Calculated properties

[DFT (LDA)] Li2BaSnO4 in I-42m (remark: doubtful: it includes the strain energy of another functional's geometry): enthalpy of formation = -2.29 eV atom⁻¹
[r2SCAN+rVV10+SOC] Pb₃Bi₂S₆ in R3̄m: enthalpy of formation = -0.50 eV atom⁻¹
[hybrid DFT (HSE06)] ZrTi₂O in Cmmm: enthalpy of formation = -1.51 eV atom⁻¹
[DFT (r2SCAN)] LaZrZn2Sb2 in P-3m1: enthalpy of formation = -0.50 eV atom⁻¹
[DFT (r2SCAN)] Y₄Co₄Si₃Ge in I4mm: enthalpy of formation = -0.70 eV atom⁻¹
[WC] TaIrSi in F-43m (remark: doubtful: it includes the strain energy of another functional's geometry): enthalpy of formation = -0.72 eV atom⁻¹
[DFT-PBEsol] Ti₃Si in Pm3̄n: enthalpy of formation = -0.51 eV atom⁻¹
[r2SCAN+rVV10] Ca₂SiGe₃O₁₀ in P1̄: enthalpy of formation = -2.53 eV atom⁻¹
[hybrid DFT (HSE06)] PbNb2O6 in C2/m: enthalpy of formation = -2.44 eV atom⁻¹
[DFT (r2SCAN)] RbAlIn₂I₆ in R3: enthalpy of formation = -0.93 eV atom⁻¹
[PET-MAD-S 1.6+D3(BJ) (machine-learned potential)] CdHg₂Zn₃Te₆ in P3m1: enthalpy of formation = -0.42 eV atom⁻¹
[r2SCAN+D3(BJ)-ATM] ZrPd₂ in I4/mmm: enthalpy of formation = -0.79 eV atom⁻¹